DFT results

r²SCAN predicts that an In atom (bonded to 5 O; 2.70 Å from the defect) at interstitial H (charge +1; as a hydroxyl; nearest metals Zn at 2.5 Å, Ga at 2.6 Å, In at 2.6 Å, In at 2.7 Å and In at 2.7 Å) in amorphous 2:3:1 indium-gallium-zinc oxide (remark: not checked against measurements; a learned potential made the glass; without the cell's charged background, about 0.2 eV higher per unit of positive charge; with the core hole its sign may differ) has an initial-state indium 1s core-electron binding energy minus its mean value in the film without defects of 0.02 eV and a defect-induced initial-state shift in the In 1s binding energy of the same atom of 0.38 eV. r²SCAN predicts that an In atom (bonded to 5 O; 3.16 Å from the defect) at an O vacancy (charge 0; the missing O was bonded to 3 In; nearest metals In at 1.7 Å, In at 2.3 Å, In at 2.5 Å, In at 3.0 Å and In at 3.2 Å) in amorphous In-Zn oxide (In:Zn = 2:1) (remark: not checked against measurements; a learned potential made the glass; the structure isn't a minimum in HSE06; with the core hole its sign may differ) has an initial-state indium 1s core-electron binding energy minus its mean value in the film without defects of 0.41 eV and a defect-induced initial-state shift in the In 1s binding energy of the same atom of -0.10 eV.